Calculated properties

compound  functional  remark  Rh–C distance in the transition state, breaking bond [angstrom]  modulus of the imaginary harmonic frequency of the transition structure on a rigid slab [1/cm]  total net Bader charge of the adsorbed species in the TS geometry [e]  ZPE difference between transition state and initial state [eV]
reaction Rh(C2H4)(Cp)* → Rh(Cp)* + C2H4* on Rh(100)  rev-vdW-DF2  the barrier may be far too high, as the path may not begin at the reactant's lowest pose  3.10  99  -0.35  -0.01